Compound & Space group & Method & 2p orbital population per B atom (occupied states) & DOS-weighted average of E − E$_{VBM}$ over occupied B 2p states [eV] & 2p orbital population per O atom (occupied states) & DOS-weighted average of E − E$_{VBM}$ over occupied O 2p states [eV] \\
\hline
K$_3$Ac(BO$_3$)$_2$ & P$\bar{3}$m1, trigonal & DFT (r2SCAN) & 1.1 & -4.00 & 4.9 & -2.38 \\